First-principles data

Cu2MgS2 (P-3m1), holes; HSE06+SOC; maximum power factor per unit relaxation time (PF/τ) at 300 K: 12 ×10¹⁰ W/(m K² s); maximum power factor per unit relaxation time (PF/τ) at 600 K: 32 ×10¹⁰ W/(m K² s); maximum power factor per unit relaxation time (PF/τ) at 900 K: 66 ×10¹⁰ W/(m K² s)
half-Heusler HfIrSb (F-43m); r2SCAN; highest linear electro-optical (Pockels) coefficient: 1.77 pm/V; (n³r)_max: 95.5 pm/V; maximum electro-optic figure of merit n³r/ε (ε along the field): 4.76 pm/V; refractive index (RI): 3.781
vacancy-ordered double perovskite Rb<sub>2</sub>PdBr<sub>6</sub>; r2SCAN+rVV10 and r2SCAN; ⟨ħω_LO⟩: 11 meV
Tl<sub>2</sub>TiF<sub>6</sub> (P-3m1, no. 164), negative charge carriers (e⁻); HSE06+SOC (remark: The electrons are so heavy that they may hop rather than move in bands, which the calculation assumes); maximum power factor per unit relaxation time (PF/τ) at 300 K: 12 ×10¹⁰ W/(m K² s); maximum power factor per unit relaxation time (PF/τ) at 600 K: 9.1 ×10¹⁰ W/(m K² s); maximum power factor per unit relaxation time (PF/τ) at 900 K: 6.6 ×10¹⁰ W/(m K² s)
CaIn<sub>2</sub> (P6<sub>3</sub>/mmc, no. 194); HSE06+SOC; σ/τ at zero doping and T = 300 K: 94 ×10¹⁸ per Ω m s; σ/τ at zero doping and T = 600 K: 96 ×10¹⁸ per Ω m s; σ/τ at zero doping and T = 900 K: 100 ×10¹⁸ per Ω m s
Zn<sub>3</sub>ScAlO<sub>6</sub> (R3m, no. 160); r2SCAN; strongest infrared line wavenumber: 316 cm-1; integrated molar absorption coefficient of the strongest IR band: 2437 km/mol; sum of IR intensities: 7607 km/mol; ω<sub>LO</sub>,max: 736 cm-1
Y<sub>4</sub>C<sub>7</sub> (P2<sub>1</sub>/c, no. 14), p-type transport; r2SCAN+SOC (remark: The undoped crystal's own electrons and holes change the coefficient by 10 μV/K or more up to 10¹⁹ per cm³ at 300 K, up to 10²⁰ at 600 K and up to 10²⁰ at 900 K, and the second set's often at heavier doping and lower temperature too. Those values, of which some even have their sign reversed, hang on the gap, and on giving electrons and holes the same relaxation time. r2SCAN usually makes a gap too narrow. HSE06 gives these bands a gap of 0.33 eV); S (600 K, doping 1e+18 cm⁻³): -38 uV/K; S (600 K, doping 1e+19 cm⁻³): 13 uV/K; S (600 K, doping 1e+20 cm⁻³): 139 uV/K; S (600 K, doping 1e+21 cm⁻³): 71 uV/K
NaHg<sub>2</sub>O<sub>2</sub>I (P6<sub>2</sub>22, no. 180), negative charge carriers (e⁻); r2SCAN+SOC; maximum power factor per unit relaxation time (PF/τ) at 300 K: 3.2 ×10¹⁰ W/(m K² s); maximum power factor per unit relaxation time (PF/τ) at 600 K: 8.7 ×10¹⁰ W/(m K² s); maximum power factor per unit relaxation time (PF/τ) at 900 K: 15 ×10¹⁰ W/(m K² s)
Sn<sub>2</sub>OF<sub>2</sub> (C2/m, no. 12); r2SCAN+rVV10; pressure dependence ∂ν<sub>i</sub>/∂P of the highest-frequency vibration: 8.8 cm-1/GPa; Grüneisen parameter of the highest-frequency mode: 0.33; γ<sub>min</sub> for phonon modes with ω ≥ 50 cm-1: -0.7; B: 24 GPa
Sr<sub>3</sub>P<sub>4</sub>O<sub>13</sub> (P-1, no. 2), negative charge carriers (e⁻); HSE06+SOC; S (300 K, doping 1e+18 cm⁻³): -399 uV/K; S (300 K, doping 1e+19 cm⁻³): -209 uV/K; S (300 K, doping 1e+20 cm⁻³): -66 uV/K
C26H32N4O8Zn (P-1), electrons; HSE06+SOC; S (600 K, doping 1e+18 cm⁻³): -732 uV/K; S (600 K, doping 1e+19 cm⁻³): -534 uV/K; S (600 K, doping 1e+20 cm⁻³): -335 uV/K; S (600 K, doping 1e+21 cm⁻³): -132 uV/K
BaMg<sub>2</sub>Sb<sub>2</sub> (P-3m1, no. 164), negative charge carriers (e⁻); HSE06+SOC; maximum power factor per unit relaxation time (PF/τ) at 300 K: 16 ×10¹⁰ W/(m K² s); maximum power factor per unit relaxation time (PF/τ) at 600 K: 41 ×10¹⁰ W/(m K² s); maximum power factor per unit relaxation time (PF/τ) at 900 K: 67 ×10¹⁰ W/(m K² s)